Simulation summary

* Ca3Cd2 (space group P4/mbm): DFT-PBE density 3.56 g/cm³, energy above competing phases 8 meV/atom, cohesive energy 1.73 eV/atom, states at Fermi level 0.84 per eV per atom
* ScMgPt2 (space group P4/mmm): DFT-r2SCAN share of sunlight that a flat surface absorbs 35 %, plasmonic quality −ε1/ε2 at 633 nm 0.30, reflectance at 633 nm 64 %, transmittance of daylight through a film 10 nm thick 25 %, contrast of the reflectance between polarisations at 633 nm 5 points, ratio of the second-greatest to the greatest of the three principal plasma energies 1
* Hf2Nb2RuZn (space group P4mm, tetragonal): a learned potential, on a structure that the potential relaxed and DFT didn't volume by a learned potential, on a structure that it relaxed and DFT didn't 17.54 Å³ per atom, formation energy by a learned potential, on a structure that it relaxed and DFT didn't -0.280 eV per atom, energy above rivals by a learned potential, on a structure that it relaxed and DFT didn't 68 meV per atom
* Cs2Ti6O13 (space group C2/m): DFT-HSE06 volume 13 Å³ per atom